{"compound": "β-ZrF4(100)", "system": "reaction Zr(acac)3* + F* → Zr vacancy + ZrF(acac)3(g) at a top Zr atom (originally bonded to 6 F), 1.54 nm² cell", "method": "r²SCAN+rVV10", "remark": "not checked against measurements; a state may be metastable; crowded by its periodic images", "energy to desorb the etch product [eV]": 4.46}
{"compound": "MgCl2(10-14) surface", "system": "reaction Mg(CH3)2* → Mg vacancy + Mg(CH3)2(g) at a top Mg atom (originally bonded to 5 Cl), 1.56 nm² supercell", "method": "HSE06-D3(BJ)//r²SCAN+rVV10", "remark": "not checked against measurements", "energy to desorb the etch product [eV]": 2.35}
{"compound": "HfF4(100) surface", "system": "reaction Hf(acnac)2* + 2 F* → Hf vacancy + HfF2(acnac)2(g) (acnac = 4-iminopent-2-en-2-olate) at a top Hf atom (originally bonded to 6 F), 1.52 nm² supercell", "method": "ωB97M-V//r²SCAN+rVV10", "remark": "not checked against measurements; a state may be metastable", "energy to desorb the etch product [eV]": 4.22}
{"compound": "α-AlF3(01-12) with one added AlF3 unit", "system": "reaction Al(NMe3)* + 3 F* → AlF3(NMe3)(g) at the added Al atom (originally bonded to 5 F), 1.92 nm² cell", "method": "RPBE//r²SCAN+rVV10", "remark": "not checked against measurements; a state may be metastable", "energy to desorb the etch product [eV]": 1.10}
{"compound": "fluorine-passivated β-Ga2O3(010) with 11.6 fluorine atoms per nm²", "system": "reaction Ga(C2H5)2* + F* → Ga vacancy + GaF(C2H5)2(g) at a top Ga atom (originally bonded to 3 F and 2 O), 1.37 nm² supercell", "method": "ωB97M-V//r²SCAN+rVV10", "remark": "not checked against measurements; a state may be metastable; the surface is metastable, as it has a lower form", "energy to desorb the etch product [eV]": 3.42}
{"compound": "amorphous Al2O3 at zero adsorbate coverage", "system": "reaction Al(acac)3* + 3 H* (on O) → Al vacancy holding 3 H + Al(acac)3(g) at a top Al atom (originally bonded to 3 O), 1.11 nm² supercell", "method": "r²SCAN+rVV10", "remark": "not checked against measurements; crowded by its periodic images; one patch of a glass that a learned potential made", "energy to desorb the etch product [eV]": 2.48}
{"compound": "amorphous HfO2 with 6.7×10¹⁴ F atoms/cm²", "system": "reaction Hf(hfac)* + 3 F* → Hf vacancy + HfF3(hfac)(g) at a top Hf atom (originally bonded to 5 F and 1 O), 1.19 nm² supercell", "method": "ωB97M-V//r²SCAN+rVV10", "remark": "not checked against measurements; a state may be metastable; one patch of a glass that a learned potential made; the surface is metastable, as it has a lower form", "energy to desorb the etch product [eV]": 4.99}
{"compound": "F-terminated wurtzite ZnO(10-10) with 11.9 F/nm²", "system": "reaction Zn(NMe2)* + F* → Zn vacancy + ZnF(NMe2)(g) at a top Zn atom (originally bonded to 4 F and 1 O), 1.34 nm² supercell", "method": "RPBE//r²SCAN+rVV10", "remark": "not checked against measurements; the surface is metastable, as it has a lower form", "energy to desorb the etch product [eV]": 1.19}
{"compound": "fluorinated anatase TiO2(101) at 10.3 F/nm²", "system": "reaction Ti(CH3)2* + 2 F* → Ti vacancy + TiF2(CH3)2(g) at a top Ti atom (originally bonded to 4 O and 2 F), 1.16 nm² supercell", "method": "r²SCAN+rVV10", "remark": "not checked against measurements; a state may be metastable", "energy to desorb the etch product [eV]": 3.40}
{"compound": "amorphous AlOF", "system": "reaction AlI2* + F* → Al vacancy + AlFI2(g) at a top Al atom (originally bonded to 4 F and 2 O), in a rebuilt form of the surface, 1.39 nm² cell", "method": "r²SCAN+rVV10", "remark": "not checked against measurements; a state may be metastable; one site of one small amorphous model", "energy to desorb the etch product [eV]": 5.12}
{"compound": "NiCl2(10-14) with one added NiCl2 unit", "system": "reaction Ni(NH3)* + 2 Cl* → NiCl2(NH3)(g) at the added Ni atom (originally bonded to 4 Cl), 1.44 nm² cell", "method": "r²SCAN+rVV10", "remark": "not checked against measurements", "energy to desorb the etch product [eV]": 1.95}
{"compound": "F-terminated bixbyite Y2O3(111) (3.1 F nm⁻²)", "system": "reaction Y(CH3)* + 2 F* → Y vacancy + YF2(CH3)(g) at a top Y atom (originally bonded to 3 O and 3 F), 1.94 nm² supercell", "method": "RPBE//r²SCAN+rVV10", "remark": "not checked against measurements", "energy to desorb the etch product [eV]": 5.65}
{"compound": "F-terminated bixbyite In2O3(111) (3.4 F nm⁻²)", "system": "reaction In(CH3)2* + F* → In vacancy + InF(CH3)2(g) at a top In atom (originally bonded to 3 O and 3 F), 1.78 nm² supercell", "method": "ωB97M-V//r²SCAN+rVV10", "remark": "not checked against measurements; a state may be metastable", "energy to desorb the etch product [eV]": 2.53}
{"compound": "(100) face of β-ZrF4", "system": "reaction Zr(CF3COO)4* → Zr vacancy + Zr(CF3COO)4(g) at a top Zr atom (originally bonded to 6 F), 1.54 nm² supercell", "method": "rev-vdW-DF2//r²SCAN+rVV10", "remark": "not checked against measurements; a state may be metastable", "energy to desorb the etch product [eV]": 3.24}